Computed values

## SnPtSSe₃ [Cm, No. 8]
HSE06+D3 results
average distance from the Sn site to its 6 nearest neighbors: 2.640 Å

## Sn4SSe3 [C2/m]
r2SCAN results
average distance from the Sn site to its 6 nearest neighbors: 2.985 Å

## Sr2Cu2SnSe5 [C2/m]
r2SCAN results
average distance from the Sn site to its 6 nearest neighbors: 2.787 Å